Ca7Mg2Sb2Te6 (P-3m1), element: Mg, hole: whole by r2SCAN, with a whole hole -> Mg K-edge energy at the first inflection point (full core hole) 1305.1 eV, photon energy of the first Mg K-edge NEXAFS peak (FCH) 1306.7 eV, absorption cross-section at the first Mg K-edge peak with a full core hole 0.273 Mb, position of the most intense feature in the magnesium K-edge spectrum calculated with a full 1s hole 1306.7 eV